Computed values

A sheet of W2SeTe3 (C2/m) (1 layer) was studied in rev-vdW-DF2 (remark: doubtful), where its E_vac − E_CBM equals 3.9 eV.
A two-dimensional crystal of rhombohedral boron nitride (3 ML) was studied in DFT (LDA), where its hole conductivity effective mass (directional harmonic mean) equals 1.092 m0.
Within DFT-PBEsol, a (311)-cut slab of AuGe₂ (approximately 8 Å thick, with Sn on the outermost Ge sites) is found to have a calculated bandgap of 0.0 eV.
Within DFT-PBE, a neutral Zn vacancy in zincblende zinc sulphide (calculated in a cell of 32 atoms) is found to have a mean outward displacement of first-shell atoms from the defect site of -0.045 Å and a largest displacement of a host atom of 0.056 Å.